formula	theory	remark	static dielectric constant ε0
TiO₂-HfO₂-ZrO₂-SiO₂ glass (24 mol% HfO₂, 17 mol% ZrO₂ and 5 mol% SiO₂, balance TiO₂)	r²SCAN	a learned potential made the glass	23.6
amorphous As29Ge22Sb10Te39	r²SCAN	a learned potential made the glass	25.3
In₂O₃-ZnO-MgO glass (molar ratio 38.9:50:11.1)	r²SCAN	a learned potential made the glass	14.0
amorphous Ta77Pb23 oxide	r²SCAN	a learned potential made the glass	19.7
Se₇₆As₁₄Ge₅Sb₅ glass	r²SCAN	a learned potential made the glass	11.4
Se₇₃Ge₁₆Sb₁₁ glass	r²SCAN	a learned potential made the glass	11.2
amorphous Hf65Ti35 oxide	r²SCAN	a learned potential made the glass	25.7
amorphous Zr54Ta24Ti22 oxide	r²SCAN	a learned potential made the glass	23.4
Si₃₄Te₃₀Ga₂₀Se₁₆ glass	r²SCAN	a learned potential made the glass	12.5
amorphous Sb19As9Se72	r²SCAN	a learned potential made the glass	19.6
HfO₂-MgO glass (molar ratio 72:28)	r²SCAN	a learned potential made the glass	17.7
amorphous Hf49Ta23Mg17Al11 oxide	r²SCAN	a learned potential made the glass	16.8
SnO₂-SiO₂-In₂O₃-ZrO₂ glass (molar ratio 57.5:25.4:10.5:6.6)	r²SCAN	a learned potential made the glass	13.1
Ta₂O₅-HfO₂-SiO₂ glass (molar ratio 49.3:41.8:9)	r²SCAN	a learned potential made the glass	15.5
Al₂O₃-SiO₂-ZrO₂ glass (molar ratio 34.2:33.6:32.2)	r²SCAN	a learned potential made the glass	9.99
amorphous Ge20Sb15Se60S5	r²SCAN	a learned potential made the glass	12.6
SiO₂-GeO₂-Al₂O₃ glass (molar ratio 75.5:18.1:6.4)	r²SCAN	a learned potential made the glass	4.47
amorphous Si65Al19B16 oxynitride with 65% N	r²SCAN	a learned potential made the glass	7.37
Ge₃₅Se₃₅As₃₀ glass	r²SCAN	a learned potential made the glass	14.3
amorphous Zr50Al27Si17Hf6 oxide	r²SCAN	a learned potential made the glass	15.1
amorphous Mg44Al34B14Si8 oxide	r²SCAN	a learned potential made the glass	8.22
HfO₂-Al₂O₃ glass (molar ratio 95.8:4.2)	r²SCAN	a learned potential made the glass	19.1
SiO₂-P₂O₅-B₂O₃ glass (molar ratio 66.7:17.3:16)	r²SCAN	a learned potential made the glass	3.99
Si₀.₈₁Ca₀.₁₉ON₀.₅₄ glass	r²SCAN	a learned potential made the glass	7.21
Ta₂O₅-ZnO-BaO-HfO₂ glass (molar ratio 56.2:20.3:12.5:10.9)	r²SCAN	a learned potential made the glass	18.4
HfO₂-doped SnO₂ glass (23 mol% HfO₂)	r²SCAN	a learned potential made the glass	15.4
HfO₂-ZrO₂-Y₂O₃ glass (molar ratio 45.5:40.9:13.6)	r²SCAN	a learned potential made the glass	21.9
HfO₂-Y₂O₃-Al₂O₃ glass (molar ratio 62.1:19.3:18.6)	r²SCAN	a learned potential made the glass	16.3
Al₂O₃-HfO₂-SiO₂ glass (molar ratio 25:45:30)	r²SCAN	a learned potential made the glass	10.4
Si₀.₄₈Al₀.₃₇Zr₀.₁₅O₁.₅₈N₀.₁₆ glass	r²SCAN	a learned potential made the glass	8.19
Zr₀.₇₅Ba₀.₁₄Al₀.₁₁O₀.₈₇N₀.₆₃ glass	r²SCAN	a learned potential made the glass	23.0
SiO₂-P₂O₅-CaO glass (molar ratio 77.6:9.3:13.1)	r²SCAN	a learned potential made the glass	4.94